Calculated properties

According to r2SCAN+rVV10, tetragonal (P42/nmc) HfO2 with Sc on 6.25% of the cation sites and H on 3.12% of the anion sites (stress-free, one quasi-random Hf30Sc2O62H2 cell) (remark: the cell is held, and may deform if free) has an effective polar-mode frequency of 175 cm^-1.
According to r2SCAN ΔSCF on r2SCAN+rVV10 geometries, a surface Ga atom (bonded to 3 As, and to O of the adsorbate; 2.6 Å below the adsorbate-free surface's top heavy atom) beside intact adsorbed O2 on clean In0.5Ga0.5As(110) slab (θ = 0.69 nm⁻²) (remark: its lab check passed, but had no case like this; the alloy is an ordered stand-in; its calibration, in a metal, may not carry over; a bond of the surface opens) has a Ga 2p3/2 BE (vs. E_vac of the adsorbate-free surface, one-point calibration to experiment) of 1121.91 eV.
At the HSE06 level, a Ga vacancy with added 2 H near the interface of Al2O3 on As-terminated In0.5Ga0.5As(001) (5.4 Å into the In0.5Ga0.5As from its upper (001) interface with Al2O3, arsenic-terminated (interface 1)) (remark: one site in one model) shows a net spin moment of the cell at charge +1 of 0.00 Bohr magnetons.
According to ωB97M-V/SMD//B3LYP-D4 with 12 explicit outer waters plus a DLPNO-CCSD(T) correction found without them, the formation of [Sn(C2H4O7P2)(H2O)2]²⁻(aq) and H⁺(aq) from [Sn(C2H6O7P2)(OH)(H2O)]⁻(aq) (ligand, in any protonation state: 1-hydroxyethane-1,1-diphosphonate) (remark: the same calculation in ωB97M-V/SMD missed its lab check; the method's mean absolute error on like measurements is 1.9 log units) has a −log₁₀ Ka (T = 25 °C) of -0.5.
At the r2SCAN with HSE06 band edges level, silicon incorporated on the aluminum sublattice (Si_{Al}) in normal spinel Al2MgO4 (remark: a further charge may be stable; this method missed its lab check) shows a most positive stable charge state of 1 e and a lowest stable defect charge state of 0.00 e.
According to r2SCAN, the carbon-carbon pair (C_{Ge}–C_{Ge}) in diamond-cubic Ge (total spin moment of 0 μB in the -2 charge state and 1 μB in the -3 charge state, with a metastable structure in the -2 charge state) (remark: a lower electronic state was found; the pair isn't bound at some charges; other motions may carry the capture; such barriers missed their lab check, and real ones can be far lower) has a nonradiative hole capture barrier in the Marcus approximation, charge state -3 before capture of 0.37 eV.
At the DD-RSH-CAM level, aluminum incorporated on the lead sublattice (Al_{Pb}) in ZrPbO3 (Pbam) (4h Wyckoff site, 8 O neighbours, mean distance 2.73 Å) (remark: this charge state isn't settled) shows an Al off-site displacement, q = -1 of 0.71 Å.
According to HSE06, a near-interface O interstitial at Al2O3 on Al0.25Ga0.75N(0001) (5.9 Å into the Al0.25Ga0.75N from interface 1, the Ga face, (0001), of Al0.25Ga0.75N against Al2O3, bonded to 1 Al + 3 Ga at charge +2, bonded to 1 Al + 2 Ga at charge -2, Fermi level at the VBM of Al0.25Ga0.75N, against O2 molecules) (remark: one site in one model; its depth differs with its charge; not checked against measurements) has an E^f (q = -2) of 7.40 eV.
At the r2SCAN+rVV10 level, a single Sb adatom at an A step (with a square microfacet) of Ni(111) shows an adatom energy at the step bottom relative to the terrace of -0.933 eV.
According to LAK on r2SCAN geometries, GaP (F-43m) at a substitutional C doping level of 3.9×10²⁰ cm⁻³ (Ga-site dopant fraction x = 1.56%) (periodic charge-neutral doping, pristine r2SCAN lattice constants, SOC not included) (remark: not checked against measurements) has a ΔEV on doping (host-core aligned) of -0.011 eV, a valence-band-edge spectral weight after doping of 98 %, a percentage contribution of carbon to the valence band maximum (VBM) of 0.2 %, a valence band edge spin splitting (minority minus majority) of 0.001 eV, a ΔEC on doping (host-core aligned) of -0.056 eV and a fraction of spectral weight preserved at the conduction band edge of 61 %.
At the harmonic transition-state theory on rev-vdW-DF2 level, the reaction Ir(acac)* + O* → Ir(CH3C(O)CHC(CH2)O)* + OH* on Ir(100) (acac: acetylacetonate) (remark: this method missed its lab check on barriers) shows a log10 of the forward rate coefficient in s⁻¹ per surface site at 200 °C, for unit coverages of the reactants of 3.6, a log10 of the forward rate coefficient in s⁻¹ per surface site at 300 °C, for unit coverages of the reactants of 5.1, a log10 of the forward rate coefficient in s⁻¹ per surface site at 400 °C, for unit coverages of the reactants of 6.2 and a common logarithm of the rate constant of the back reaction in s⁻¹ per site, at 300 °C and unit coverages of 0.8.
According to r2SCAN, an O atom (bonded to 3 In and 1 Zn; 2.65 Å from the defect) at interstitial H (charge +1; as a hydroxyl; nearest metals In at 2.7 Å, Zn at 2.7 Å, Zn at 2.8 Å, In at 2.8 Å and In at 2.9 Å) in non-crystalline In–Ga–Zn oxide with [In]:[Ga]:[Zn] = 4:1:1 (remark: such values missed their lab check; a learned potential made the glass) has a ¹⁷O quadrupole coupling C_Q (eQV_zz/h) of 3.32 MHz and a quadrupole asymmetry parameter η of 0.48.